DFT results

With BEEF-vdW, we obtain for a neutral vacancy on the Ni sublattice (site 2 of 4) in MgY$_{3}$Ni$_{8}$ (Cm, monoclinic) (supercell size: 36 atoms) a D(E) averaged from about 0.4 eV below to about 0.4 eV above E$_{F}$ of 0.783 states/eV per atom.
Calculations on Zr$_{2}$S$_{3}$ (P-31c, trigonal) with GAM yield a D(E) averaged from about 0.4 eV below to about 0.4 eV above E$_{F}$ of 0.463 states/eV per atom.
With MS0, we obtain for neutral Bi on the Te site in La$_{3}$Bi$_{2}$Te (P-3m1, trigonal) (supercell size: 24 atoms) a D(E) averaged from about 0.4 eV below to about 0.4 eV above E$_{F}$ of 0.330 states/eV per atom.
Calculations on B substituting for S (site 1 of 2) in Y8CP3S4 (R-3m) (1 in 8) with DFT-PBEsol yield a D(E) averaged from about 0.4 eV below to about 0.4 eV above E$_{F}$ of 0.248 states/eV per atom.